Calculated properties

HSE06 run on B4 ZnO, Mn_Zn, charge +2, spin 3/2, about Cs symmetry, nucleus: Zn with 4 O at 1.93 to 2.04 Å, 3.33 Å from the atom with the most spin, mean of 2 alike (remark: the isotropic part lacks core polarization) finished: ⁶⁷Zn Fermi contact parameter a = 2.24 MHz, b(⁶⁷Zn) (hyperfine convention A∥ = a + 2b) = 0.33 MHz
HSE06 run on InGaZnO4 (space group P2/m), vacancy of Ga, Ga and Zn ordered in rows, charge 0, spin 1/2, about C1 symmetry, nucleus: Zn with 5 O at 1.95 to 2.24 Å, 2.94 Å from the atom with the most spin (remark: the state is in doubt; the isotropic part lacks core polarization) finished: ⁶⁷Zn Fermi contact parameter a = -6.37 MHz, b(⁶⁷Zn) (hyperfine convention A∥ = a + 2b) = -0.41 MHz
r2SCAN on HSE06 geometries run on diamond cubic Si (space group Fd-3m, #227), nearest-neighbor Ge_Si–Zn_Si pair, charge -1, spin 1/2, about Cs symmetry, nucleus: Zn with 3 Si at 2.35 Å and 1 Ge at 2.55 Å, part of the defect, 2.55 Å from the atom with the most spin (remark: sensitive to the k-mesh; the isotropic part lacks core polarization) finished: ⁶⁷Zn Fermi contact parameter a = -9.29 MHz, b(⁶⁷Zn) (hyperfine convention A∥ = a + 2b) = 9.08 MHz
DD-PBE0 on HSE06 geometries run on beta-Ga2O3 (space group C2/m, #12), Zn_Ga, charge +1, spin 1, on the Ga site with 4 O at a mean 1.84 Å, about Cs symmetry, nucleus: Zn with 4 O at 1.85 to 2.01 Å, part of the defect, 2.01 Å from the atom with the most spin (remark: the isotropic part lacks core polarization) finished: ⁶⁷Zn Fermi contact parameter a = -12.4 MHz, b(⁶⁷Zn) (hyperfine convention A∥ = a + 2b) = 0.62 MHz